Simulation summary

perovskite (BaZrO3)_8 cell with N occupying 2 of the O positions and 1 more left vacant, lowest arrangement found, stress-free, space group Pm, pseudocubic axes a ≤ b ≤ c | r2SCAN+rVV10 (remark: not checked against measurements; functionals disagree on whether it's polar; includes local shifts around the defects) | mean polar displacement Δ_Zr along a: 0.000 angstrom | average Zr polar off-centering along b: 0.013 angstrom | average Zr polar off-centering along c: 0.006 angstrom | ionic polarization P_ion (nominal charges): 1.9 μC/cm²
perovskite SrZrO3 with 1 Sr replaced by Mg in a supercell of 8 formula units, stress-free, space group Pm, pseudocubic axes a ≤ b ≤ c | r2SCAN+rVV10 (remark: not checked against measurements; includes local shifts around the defects) | mean polar displacement Δ_Zr along a: 0.030 angstrom | average Zr polar off-centering along b: 0.000 angstrom | average Zr polar off-centering along c: 0.064 angstrom